Calculated properties

1. CaLa2Pt2 in P4/mbm, (100) surface, 7.9 Å film: HISS+SOC calculated band-gap energy 0.00 eV